crystal & method & remark & result \\
\hline
cubic FeNi$_{3}$(110)/cubic MgO(100) interface & r2SCAN+rVV10 with HSE06 band edges & this method failed a lab check: a barrier's change between two metals on one substrate & electron barrier 3.28 eV; hole barrier 3.41 eV \\
I41/amd Mo2N(001) on R-3m Y2C(0001) & r2SCAN+rVV10 & - & work of separation 2.95 J/m²; shortest distance across 2.48 Å; contact potential -0.313 eV \\
cubic CaO(100) grown on orthorhombic ScAlN$_{2}$(110) [wurtzite (10-10)], coincidence cell 2 & r2SCAN+rVV10 & - & work of separation 1.36 J/m²; shortest distance across 1.93 Å; interface dipole -1.56 eV \\
cubic Ta(100) grown on orthorhombic InGaN$_{2}$(010) [wurtzite (10-10)] & r2SCAN+rVV10 & - & shortest distance across 2.09 Å; interface dipole -0.545 eV \\
orthorhombic TlI(001) on hexagonal BN(0001) & r2SCAN+rVV10 with HSE06 band edges & - & valence offset (film less substrate) 1.31 eV; conduction offset (film less substrate) -1.95 eV \\
rhombohedral Ag$_{3}$AsSe$_{3}$(11$\bar{2}$0) on hexagonal CdBr$_{2}$(0001) [4H polytype] & r2SCAN+rVV10 with HSE06 band edges & - & valence offset (film less substrate) 2.85 eV; conduction offset (film less substrate) 0.305 eV \\
cubic Pt(100)/tetragonal ZnP$_{2}$(001) interface & r2SCAN+rVV10 with HSE06 band edges & this method failed a lab check: a barrier's change between two metals on one substrate & electron barrier 0.956 eV; hole barrier 1.17 eV \\
GeS/GaSe heterobilayer & r2SCAN+rVV10 with HSE06 band edges & - & electron barrier from the lower sheet into the upper 0.278 eV \\